Computed values

1. an isolated pair of neutral Na and Rb atoms, lowest electronic state found, relative to the separate atoms: scalar-relativistic r2SCAN (remark: not checked against measurements) pair potential V(r) at r = 1.8 Å 5.193 eV, pair potential V(r) at r = 2 Å 2.741 eV, pair potential V(r) at r = 2.2 Å 1.478 eV, pair potential V(r) at r = 2.4 Å 0.762 eV, pair potential V(r) at r = 2.6 Å 0.312 eV, pair potential V(r) at r = 2.8 Å 0.007 eV